Calculated properties

SiCl4 adsorbed on Co/Si-terminated CoSi(100) precovered with 1.9 (Cp) per nm², 1.56 nm² cell / rev-vdW-DF2 / net charge of the adsorbed species by Bader analysis -0.06 e / adsorption-induced work function change -0.16 eV / highest harmonic vibrational frequency of the adsorbate 589 cm⁻¹
amorphous InGaZnO4, O atom (bonded to 2 In and 1 Ga; 3.88 Å from the defect) at an O vacancy holding one H (charge -1; as H on metal; the missing O was bonded to 2 In, 1 Ga and 1 Zn; nearest metals In at 1.8 Å, Zn at 1.9 Å, Ga at 2.3 Å, In at 2.6 Å and Zn at 3.0 Å) / r²SCAN (remark: not checked against measurements; a learned potential made the glass; it may ionize in a larger cell; metals trap two of the electrons, and in HSE06 such forms are almost never as stable as charge +1; without the cell's charged background, about 0.2 eV higher per unit of positive charge; with the core hole its sign may differ) / O 1s BE shift (initial state only) vs. mean O BE of the defect-free film -0.08 eV / initial-state chemical shift of the O 1s XPS binding energy from the same atom's defect-free value -0.20 eV
pre-reactive complex of the abstraction W(CH<sub>3</sub>)<sub>6</sub> + Cl → W(CH<sub>2</sub>)(CH<sub>3</sub>)<sub>5</sub> + HCl in the gas phase, multiplicity = 2 / PW6B95-D3(BJ)//ωB97X-D3(BJ) (remark: not checked against measurements) / enthalpy relative to the separated reactants at 298 K -48.6 kJ mol⁻¹
a free-standing (101) film of 5 cation layers cut from tetragonal (P42/nmc) HfO2, indexed on a 3.6 × 3.6 × 5.2 Å cell, with 1 × (O added as a peroxide) on each face per 45 Å² cell / PBEsol on r²SCAN+rVV10 geometries (remark: not checked against measurements; the bare film is only metastable) / adsorption energy per O atom as peroxide, relative to the bare film and O<sub>2</sub> (negative if favorable) -0.225 eV
Fe (iron) (space group Im-3m), Cl diffusing interstitially, FM, at the highest saddle point for 3D diffusion, Cl coordinated by 6 Fe / RPBE / lower vibrational energy ħω of Cl perpendicular to the migration path (host atoms fixed) 41 meV / ħω of Cl (stiffer of two modes perpendicular to the path, fixed host) 58 meV
the reactant complex of the gas-phase protolysis Ga(CH3)3 + (CH3)2NNH2 → Ga(CH3N(CH3)NH)(CH3)2 + CH4, singlet / ωB97X-D3(BJ) / H–C distance (bond formed in the reaction) 2.52 angstrom / Mayer bond order of the H–C bond formed in the reaction 0.03
initially bare Mo(100), then modified (added N: 10.1 per nm²), recoil ejection of N from the surface, kick along the outward normal to the N atom, which has 5 N-Mo bonds to the surface and is outermost, 0.79 nm² cell at 0 K / r²SCAN+rVV10 on r²SCAN geometries (remark: the same calculation in r2SCAN missed its lab check on differences between elements' cohesive energies) / rigid dissociation energy for loss of neutral N (no atoms relaxed) 7.49 eV
ordered Hf<sub>0.5</sub>Zr<sub>0.5</sub>O<sub>2</sub> (space group Pc), nearest-neighbor N<sub>O</sub>–N<sub>O</sub> pair, polar orthorhombic phase, Hf and Zr in alternate (001) planes, charge +3, spin 1/2, on the O site with 2 Hf and 1 Zr at a mean 2.11 Å and the O site with 2 Hf and 2 Zr at a mean 2.19 Å, about C1 symmetry, nucleus: N with 1 N at 1.17 Å, 2 Hf at 2.26 to 2.70 Å and 1 Zr at 2.42 Å, part of the defect and with the most spin / HSE06 / integrated p spin density inside the atomic PAW sphere 0.300 electrons
polar Pca2₁ phase of Hf<sub>0.5</sub>Zr<sub>0.5</sub>O<sub>2</sub> with 6.25 cat.% Lu and compensating vacancies on 1.56% of O sites, coherent with the (001) plane of the polar phase at -2% biaxial strain, in its own most stable orientation, one SQS supercell (Hf<sub>15</sub>Zr<sub>15</sub>Lu<sub>2</sub>O<sub>63</sub>) / HSE06 on r²SCAN+rVV10 geometries (remark: not checked against measurements) / calculated VBM–CBM gap (counting any defect levels) 4.96 eV
gallium antimonide-I, V<sub>Ga</sub>, charge state -3 / r²SCAN / mean QTAIM charge q(Sb) of 4 atoms 2.3 Å from the centre of the defect -0.20 e / mean QTAIM charge q(Ga) of 12 atoms 4.2 Å from the centre of the defect 0.28 e
SiCl<sub>2</sub>I* → SiClI* + Cl* on the Si-terminated Mo<sub>5</sub>Si<sub>3</sub>(110) surface / rev-vdW-DF2 (remark: not checked against measurements) / ΔE<sub>rxn</sub> (species adsorbed separately) -0.85 eV
Nb<sub>2</sub>N (diniobium nitride) (space group P-31m), Ti in solid solution, rich limits from the elemental reference phases or the onset of spontaneous vacancy formation, neglecting secondary compound phases / optB86b-vdW on r²SCAN geometries (remark: the same calculation in r2SCAN missed its lab check) / Nb-rich equilibrium activation enthalpy of diffusion via V_Nb, with its most stable site as the zero of energy 6.17 eV / equilibrium E<sub>a</sub> for Nb-vacancy-assisted diffusion from the ground-state site, N-rich 4.59 eV
α-cristobalite SiO2(101) with 4.9 single silanols per nm², band of the Si-O stretch of OH bonded to Si (2 modes per cell) at the reacting site before the step Hf-O-H* + SiCl4 → Hf-O-SiCl3* + HCl (earlier: HfCl4 binds at O-H and loses Cl as HCl, then H2O replaces the grafted group's Cl with OH, releasing HCl (three times)), 1.6 nm² cell / PBEsol (remark: such values missed their lab check in r2SCAN+rVV10) / intensity-weighted band center in the harmonic approximation 942 cm⁻¹
OsAl (space group Pm-3m), one P atom captured by the Al monovacancy, P coordinated by 8 Os and 6 Al, vacancy formation energy included, P referenced to P2 gas and removed Al to elemental Al / PBEsol on rescaled r²SCAN geometries (remark: not checked against measurements) / energy of solution ΔE<sub>sol</sub> (ZPE not included) -1.13 eV / dissolution energy with r2SCAN zero-point correction -1.11 eV
Si (space group Fd-3m), interstitial Ru at the perfect 60° dislocation, Burgers vector 1/2⟨110⟩, line along ⟨110⟩, glide plane (111), core structure: glide set, with a 5/7 ring and its core atoms paired along the line, one defect per 15.4 Å of line / r²SCAN / distance between Ru and its closest neighboring atom at the core, charge 0 2.23 angstrom / net atomic charge of Ru at the dislocation core from Löwdin population analysis, charge state 0 0.13 e / core-centre distance of the minimum-energy site, charge 0 1.4 angstrom / Voronoi excess volume, before segregation, of its most favourable core site at charge 0 -0.6 %
initially bare 4H-SiC(11-20), after adsorbing 11.2 F per nm², 1.07 nm² cell / r²SCAN+rVV10 (remark: a rebuilt layer, which a real surface needn't reach; this method missed its lab check on level shifts) / valence band maximum of the slab's upper half relative to vacuum -6.53 eV / E<sub>CBM</sub> − E<sub>vac</sub> for the slab's top half -5.40 eV
tetragonal rutile tin dioxide, nearest-neighbor Zn<sub>Sn</sub>–Zn<sub>Sn</sub> pair, charge -3, spin 1/2, about Cs symmetry, nucleus: Sn with 6 O at 2.00 to 2.08 Å, 4.66 Å from the atom with the most spin / PBEsol on HSE06 geometries (remark: a mean over unlike nuclei or directions; another electronic state than HSE06's) / atomic spin population (Voronoi partitioning) 0.001 electrons
second transition state in the aqueous cleavage of the Si-C bond of SiH-CH2 at a corner of the cage Si4(CH2)6, whose other corners bear H (a cluster model of SiC) by OH⁻, 3 further explicit waters, etchant at 1 mol/L, direct path with no adduct; at this point: H transfer / ωB97M-V/SMD//B3LYP-D4 / IAO atomic charge at the Si centre 1.41 e / charge of the departing C atom in the intrinsic atomic orbital basis -1.18 e
amorphous In-Ga-Zn oxide (In:Ga:Zn = 1:4:1), In atom (with a share of the trapped electrons; neighbours O at 2.13, 2.19 and 2.21 Å; nearest metal Ga at 2.80 Å; 4.32 Å from the defect) at interstitial H (charge -1; as a hydroxyl; nearest metals Ga at 2.3 Å, Zn at 2.6 Å, Ga at 2.6 Å, In at 2.8 Å and Zn at 2.9 Å) / r²SCAN (remark: such values missed their lab check, which had only other elements; a learned potential made the glass; metals trap two of the electrons, and in HSE06 such forms are almost never as stable as charge +1; includes a lasting rearrangement of the glass) / C_Q(¹¹⁵In) -338 MHz / quadrupolar asymmetry 0.48
bare θ-TaN(0001), ending in Ta, F atom (bonded to 3 Ta of the surface; one of 2 alike) of reacted MoF6 (split into F4Mo (on Ta) and 2 × F (on Ta)), adsorbate coverage of 1.12 per nm² / r²SCAN ΔSCF on r²SCAN+rVV10 geometries (remark: not checked against measurements; the surface is metastable, as it has a lower form; other products may be lower) / ΔBE(F 1s) vs. F bonded to Mo in MoF<sub>6</sub>(g) (adsorbate-free surface work function Φ added) -2.21 eV / F 1s BE shift, initial-state part (adsorbate-free surface WF added, reference: F bonded to Mo in gas-phase MoF<sub>6</sub>) 0.44 eV / F 1s BE shift due to final-state effects, referenced to F bound to Mo in MoF<sub>6</sub> vapor (WF of the adsorbate-free surface added to the BE) -2.65 eV
the gas-phase protolysis Si(OCH3)3(OH) + H2O → Si(OCH3)2(OH)2 + CH3OH / ωB97M-V//ωB97X-D3(BJ) (remark: this method missed its lab check on activation energies) / activation enthalpy ΔH‡ at 298 K for the singlet pathway from isolated reactants 78.4 kJ mol⁻¹
Ge(111), with one H on each top Ge atom, etch step (*Ge)GeCl3 + Cl(g) → *Ge• + GeCl4(g) (Cl• breaking the last Ge-Ge back bond; once the site has reacted with 2 HCl), 1.25 nm² cell / r²SCAN+rVV10 (remark: this method missed its lab check on barriers; a barrierless path may exist; its electronic state is in doubt; semilocal DFT tends to lower or remove radicals' barriers) / backward barrier from the adsorbed product state 2.22 eV / overall barrier including desorption (largest rise from any state to a later one) 0.37 eV
amorphous In-Zn oxide (In:Zn = 2:1), O atom (of a hydroxyl; neighbours Zn at 2.14 Å (which has 5 O), In at 2.17 Å (6 O), In at 2.22 Å (6 O); H at 0.980 Å; 0.98 Å from the defect) at interstitial H (charge +1; as a hydroxyl; nearest metals In at 2.6 Å, In at 2.6 Å, Zn at 2.7 Å, Zn at 2.8 Å and Zn at 3.0 Å), 1 eV broadening, energy scale calibrated to ZnO's measured peak / r²SCAN with a full core hole (remark: such values missed their lab check; a learned potential made the glass; includes a lasting rearrangement of the glass) / O K-edge XANES onset energy at σ = 0.25 Mb 533.65 eV / O K-edge XAS centroid (528–548 eV) 539.24 eV / energy of the 1st of 2 peaks in the oxygen K-edge X-ray absorption spectrum 536.4 eV / O K-edge XAS peak position (peak 2 of 2) 541.4 eV
Te on Si's site near the interface of pseudomorphic Si0.75Ge0.25 on Si(001), 2.0 Å into Si from interface 1, 4-fold Si-coordinated site / HSE06 (remark: one site in one model) / net magnetic moment (spin only) in charge state +2 0.00 μB / Te–Si bond length, the shortest bond of the Te atom, in charge state +2 2.616 angstrom / Q(Te) from IAO analysis, charge state +2 0.39 e